compound	space group	system	theory	remark	result
monoclinic HfO2	P21/c	C on O's site next to S on O's site, charge +1, at a 3-fold site of O, C1 symmetry, atom: the defect's S, with 1 C, 4 Hf and 5 O as neighbours	DFT-r2SCAN	-	largest eigenvalue of the on-site force-constant matrix (all other atoms held fixed) 29.3 eV/Å²; middle eigenvalue of the on-site force-constant matrix with all other atoms held fixed 10.8 eV/Å²; minimum principal value of the onsite force-constant tensor Φii (all other atoms clamped) 7.87 eV/Å²
monoclinic ZrO2	P21/c	Nb on Zr's site next to Si on Zr's site, charge -1, C1 symmetry, atom: the defect's Si, with 4 O as neighbours	DFT-r2SCAN	-	largest eigenvalue of the on-site force-constant matrix (all other atoms held fixed) 40.8 eV/Å²; middle eigenvalue of the on-site force-constant matrix with all other atoms held fixed 37.5 eV/Å²; minimum principal value of the onsite force-constant tensor Φii (all other atoms clamped) 27.1 eV/Å²
quartz (SiO2)	P3_221	hydrogen–fluorine defect pair (H(i)–F(i)), charge 0, C1 symmetry, atom: the defect's H, with 1 O as neighbours	DFT-r2SCAN	-	largest eigenvalue of the on-site force-constant matrix (all other atoms held fixed) 47.0 eV/Å²; middle eigenvalue of the on-site force-constant matrix with all other atoms held fixed 3.46 eV/Å²; minimum principal value of the onsite force-constant tensor Φii (all other atoms clamped) 0.78 eV/Å²; ΔZPE (H − D, harmonic approximation) 88 meV
GaN	-	nitrogen–germanium defect pair (N(i)–Ge(Ga)), charge 0, Cs symmetry, atom: the defect's N, with 1 N and 2 Ga as neighbours	DFT-r2SCAN	-	largest eigenvalue of the on-site force-constant matrix (all other atoms held fixed) 34.3 eV/Å²; middle eigenvalue of the on-site force-constant matrix with all other atoms held fixed 34.0 eV/Å²; minimum principal value of the onsite force-constant tensor Φii (all other atoms clamped) 6.22 eV/Å²
HfZrO4	Pc	nitrogen–fluorine defect pair (N(O)–F(O)), polar orthorhombic phase, Hf and Zr in alternate (001) planes, charge +2, at a 3-fold site of O, C1 symmetry, atom: the defect's N, with 1 O, 2 Zr and 1 Hf as neighbours	DFT-r2SCAN	the structure may be metastable in r2SCAN	largest eigenvalue of the on-site force-constant matrix (all other atoms held fixed) 23.7 eV/Å²; middle eigenvalue of the on-site force-constant matrix with all other atoms held fixed 13.7 eV/Å²; minimum principal value of the onsite force-constant tensor Φii (all other atoms clamped) 9.35 eV/Å²
α-Al2O3	R-3c	hydrogen–hydrogen defect pair (H(i)–H(i)), charge 0, Ci symmetry, atom: one of the defect's two H, with 1 H as neighbours	DFT-r2SCAN	-	largest eigenvalue of the on-site force-constant matrix (all other atoms held fixed) 43.9 eV/Å²; middle eigenvalue of the on-site force-constant matrix with all other atoms held fixed 5.61 eV/Å²; minimum principal value of the onsite force-constant tensor Φii (all other atoms clamped) 2.32 eV/Å²; ΔZPE (H − D, harmonic approximation) 83 meV
beta-Si3N4	-	hydrogen–titanium defect pair (H(i)–Ti(Si)), charge -1, Cs symmetry, atom: the defect's H, with 1 Ti, 2 Si and 3 N as neighbours	DFT-r2SCAN	-	largest eigenvalue of the on-site force-constant matrix (all other atoms held fixed) 10.7 eV/Å²; middle eigenvalue of the on-site force-constant matrix with all other atoms held fixed 9.68 eV/Å²; minimum principal value of the onsite force-constant tensor Φii (all other atoms clamped) 6.77 eV/Å²; ΔZPE (H − D, harmonic approximation) 84 meV
InGaZnO4	P2/m	vacancy–nitrogen defect pair (V(In)–N(O)), Ga and Zn ordered in rows, charge +2, C1 symmetry, atom: the defect's N, with 2 O as neighbours	DFT-r2SCAN	-	largest eigenvalue of the on-site force-constant matrix (all other atoms held fixed) 51.4 eV/Å²; middle eigenvalue of the on-site force-constant matrix with all other atoms held fixed 46.4 eV/Å²; minimum principal value of the onsite force-constant tensor Φii (all other atoms clamped) 4.15 eV/Å²
4H-SiC	-	germanium–fluorine defect pair (Ge(Si)–F(C)), 4H polytype, charge +3, Cs symmetry, atom: the defect's F, with 3 Si as neighbours	DFT-r2SCAN	-	largest eigenvalue of the on-site force-constant matrix (all other atoms held fixed) 5.45 eV/Å²; middle eigenvalue of the on-site force-constant matrix with all other atoms held fixed 4.06 eV/Å²; minimum principal value of the onsite force-constant tensor Φii (all other atoms clamped) 2.89 eV/Å²
wurtzite ZnO	P63mc	Al on Zn's site next to N on O's site, charge 0, Cs symmetry, atom: the defect's N, with 1 Al and 3 Zn as neighbours	DFT-r2SCAN	-	largest eigenvalue of the on-site force-constant matrix (all other atoms held fixed) 26.0 eV/Å²; middle eigenvalue of the on-site force-constant matrix with all other atoms held fixed 16.6 eV/Å²; minimum principal value of the onsite force-constant tensor Φii (all other atoms clamped) 15.8 eV/Å²
β-Ga2O3	C2/m	hydrogen–carbon defect pair (H(i)–C(O)), charge +1, at a 3-fold site of O, C1 symmetry, atom: the defect's C, with 1 O and 3 Ga as neighbours	DFT-r2SCAN	-	largest eigenvalue of the on-site force-constant matrix (all other atoms held fixed) 28.1 eV/Å²; middle eigenvalue of the on-site force-constant matrix with all other atoms held fixed 23.8 eV/Å²; minimum principal value of the onsite force-constant tensor Φii (all other atoms clamped) 14.7 eV/Å²
wurtzite AlN	P63mc	vacancy of Al next to interstitial H, charge -2, Cs symmetry, atom: the defect's H, with 1 N as neighbours	DFT-r2SCAN	-	largest eigenvalue of the on-site force-constant matrix (all other atoms held fixed) 36.1 eV/Å²; middle eigenvalue of the on-site force-constant matrix with all other atoms held fixed 3.48 eV/Å²; minimum principal value of the onsite force-constant tensor Φii (all other atoms clamped) 3.26 eV/Å²; ΔZPE (H − D, harmonic approximation) 89 meV